Simulation summary

orthorhombic CaCoOS (space group Cmc2₁, no. 36), +3% shear strain between [010] and [100]
functional: PBEsol
remark: doubtful: the gap is so narrow that the bands may be crossed or inverted
calculated Eg: 0.05 eV

chalcopyrite zinc germanium arsenide, -3% uniaxial strain along [100], other dimensions held
functional: DD-r2SCANH
calculated Eg: 1.06 eV
expt.: unstrained ZnGeAs2 (chalcopyrite, I-42d): band gap = 1.15 eV (300 K)